Sn$_2$CuAu (P-3m1, No. 164) by PET-OMat-S (machine-learned potential) → bulk modulus 74 GPa
Hf2AlRu3 (P-3m1) by LDA → energy of formation -0.78 eV per atom
Zn3CdO4 (Pm-3m) by PBE → density 6.878 g/cm³, mean distance to the nearest neighbour 2.240 Å, lattice constant a 4.480 Å, mean distance from Cd to its 6 nearest neighbours 2.240 Å, mean distance from Zn to its 6 nearest neighbours 2.240 Å
WNbGe$_2$Si$_2$ (Cm, No. 8), (010) surface plane, slab thickness = 6.6 Å by PBEsol → work function 4.57 eV
NbTa$_3$Li$_2$Na$_2$O$_{12}$ (R3, No. 146) by PBEsol → density 6.511 g/cm³, mean distance to the nearest neighbour 1.983 Å, lattice constant a 5.340 Å, lattice constant c 27.50 Å, mean distance from Ta to its 6 nearest neighbours 1.990 Å, mean distance from Nb to its 6 nearest neighbours 1.988 Å
MgGeO3 (C2/m) by PBE → energy of formation -2.03 eV per atom [experiment: MgGeO3 (phase not stated): formation enthalpy = -1208.3 kJ/mol (298 K)]
GaAl3O6 (R3), Hg substituting for Al (site 3 of 3), 1 in 12 by PET-OMat-S (machine-learned potential) → substitution energy 9.65 eV
LaGeSn (I-4m2, No. 119), (100) surface plane, slab thickness = 6.5 Å by LDA → work function 3.37 eV
Pb2SSe (R-3m), (11-20) surface, 8.5 Å film by PW91 → ionization potential 4.67 eV
InGaP2 (P3m1), neutral Ga-on-In antisite, 36-atom cell by r²SCAN → mean outward shift of the defect site's first shell of neighbours -0.138 Å, largest shift of a host atom 0.147 Å
W$_2$Ti (Fmmm, No. 69), (100) surface plane, slab thickness = 6.3 Å by PET-MAD-S 1.6 (machine-learned potential) → surface energy 3.43 J/m²
Nb$_3$S$_4$ (P6$_3$/m, No. 176), neutral S-site vacancy (VS) (6-fold site), 28-atom simulation cell by PBE (remark: doubtful) → density of states within about 0.4 eV of the Fermi level 0.417 states/eV per atom